rev-vdW-DF2 predicts that a neutral Cu-on-In antisite in tetragonal In₄CuMg (#140) (24-atom supercell, referenced to the pure elements) (remark: doubtful: it includes the strain energy of another functional's geometry) has a formation energy of 0.4 eV.